1. NbN (niobium nitride) [P-6m2], beryllium-for-niobium substitution, rich limits from the elemental reference phases or the onset of spontaneous vacancy formation, neglecting secondary compound phases: PBEsol on r2SCAN geometries (remark: not checked against measurements) dissolution energy of Be from bulk Be (Nb-rich) 3.42 eV, dissolution energy of Be from bulk Be (N-rich) 0.76 eV